Calculated properties

- RuCoNiAl6 (space group P-3m1), biaxially strained by +2% in the (0001) plane: PET-OMat-S (machine-learned potential) energy relative to the unstrained cell 6.077 meV/atom, mean in-plane stress, positive in tension 3.098 GPa
- ZrSiC2 (space group R3m), +1.5% strain applied along the [0001] axis: r²SCAN energy relative to the unstrained cell 2.996 meV/atom, uniaxial stress, positive in tension 4.779 GPa
- SrCa3Si8 (space group C222), -3.6% strain applied along the [010] axis: r²SCAN (remark: doubtful) energy relative to the unstrained cell 12.92 meV/atom
- KLaTi2O6 (space group P4/mmm), biaxially strained by +2.4% in the (001) plane: PET-OMat-S+D3(BJ) (machine-learned potential) energy relative to the unstrained cell 13.41 meV/atom, mean in-plane stress, positive in tension 7.178 GPa